Calculations on Eu$_{6}$Pb$_{2}$NF (Fm$\bar{3}$m, No. 225) with r2SCAN yield a net magnetic moment of 4.20 μB/atom.
With r2SCAN, we obtain for antifluorite Na2Se (Fm-3m) a net magnetic moment of 0.00 μB/atom.
With r2SCAN, we obtain for BC$_{6}$ (R$\bar{3}$m, No. 166) a net magnetic moment of 0.00 μB/atom.
With PBE, we obtain for NbVS$_{2}$ (P$\bar{3}$m1, No. 164) a net magnetic moment of 0.00 μB/atom.